Simulation summary

PBEsol gives Ag1 Cu2 Ni3 (space group P-3m1) (at the lattice parameters of CoNi3Cu2) a N(E) within ~0.4 eV of EF of 1.152 states/eV per atom, a spin polarization around the Fermi energy of -16.06 %, an arithmetic mean of the Voigt and Reuss shear moduli of 94.19 GPa, a Young's modulus (Voigt–Reuss–Hill average) of 254.4 GPa, a C11 of 457.7 GPa and a C12 of 214.8 GPa. r2SCAN gives C2 Ga1 W3 (space group P63/mmc) (ε_biax = -2.4% in the (0001) plane) a N(E) within ~0.4 eV of EF of 0.627 states/eV per atom, a strain energy per atom of 19.11 meV per atom and an average in-plane normal stress (+ tensile, − compressive) of -9.498 GPa. SCAN predicts that C8 Hf1 Si3 W4 (space group P3m1) (ε_biax = +3% in the (0001) plane) has a N(E) within ~0.4 eV of EF of 0.455 states/eV per atom. r2SCAN+SOC gives Co1 Ge1 Zr1 (space group Pnma) a N(E) within ~0.4 eV of EF of 0.667 states/eV per atom. SOGGA gives Mo1 Se8 Ta2 W1 (space group P-6m2) (+1.6% [11-20] uniaxial strain) a N(E) within ~0.4 eV of EF of 0.369 states/eV per atom. PBEsol gives Ag1 Au1 Ni2 W2 (space group Imma) (at the lattice parameters of W2Pt2AgAu) a N(E) within ~0.4 eV of EF of 0.549 states/eV per atom. LDA gives Ti2NbCo4Ge4 (space group Immm) (+0.75% biaxial strain in the (010) plane) a N(E) within ~0.4 eV of EF of 0.792 states/eV per atom. HSE12+SOC gives Si4 Ta3 V2 (space group P21/c) a N(E) within ~0.4 eV of EF of 0.426 states/eV per atom. r2SCAN gives La4Ni3O8 (space group I4/mmm) (remark: doubtful: two programs disagree under PBEsol) a N(E) within ~0.4 eV of EF of 0.217 states/eV per atom. v2-sregTM gives NbMoW2Ru4Co8 (space group I4mm) (at 5 GPa) a N(E) within ~0.4 eV of EF of 0.801 states/eV per atom. HSE06 gives Sb1 Sc4 Te3 (space group Fmmm) a N(E) within ~0.4 eV of EF of 0.484 states/eV per atom. MS2 gives V3Cr4 (space group R-3) a N(E) within ~0.4 eV of EF of 0.896 states/eV per atom.